Calculated properties

Compound	Space group	System	Method	Remark	Energy ΔE above the bulk crystalline phase (T = 0 K) [eV/atom]	Effective surface energy γ_eff at 0 K (excess energy per nominal area) [J/m²]
PtSi	Pnma	freestanding [001]-oriented nanowire, 0.44 nm in diameter,, Pt3Si3 per period, 6 atoms in total	PBEsol on rescaled r2SCAN geometries	not checked against measurements; partly reconstructed from the ideal cut	1.533	1.81
Ir	Fm-3m	self-supporting film (orientation (100), thickness 0.39 nm), 2 monolayers	r2SCAN meta-GGA	not checked against measurements; the relaxation wasn't fully converged; magnetic here, unlike the bulk, perhaps spuriously	1.429	3.08
CuAl2	I4/mcm	freestanding [100]-oriented nanowire, 0.43 nm in diameter,, Al4Cu2 per period, 6 atoms in total	r2SCAN meta-GGA	not checked against measurements; partly reconstructed from the ideal cut	1.334	1.59
Os	P63/mmc	free-standing 0.41 nm thick (11-20) film, 3 atomic layers	RPBE on rescaled r2SCAN geometries	not checked against measurements	1.492	3.44